Si diffusion along the bcc Mo Σ3[11̄0](111) STGB by PBEsol (remark: the same calculation in r2SCAN missed its lab check) → energy difference between substitutional Si and the most stable state of Si there 0.00 eV, ΔE of the Si interstitial or interstitialcy vs. the most stable Si configuration there 0.17 eV
Si diffusion along the Σ5 (001) twist grain boundary in bcc W by RPBE (remark: the same calculation in r2SCAN missed its lab check) → energy difference between substitutional Si and the most stable state of Si there 0.00 eV, ΔE of the Si interstitial or interstitialcy vs. the most stable Si configuration there 0.61 eV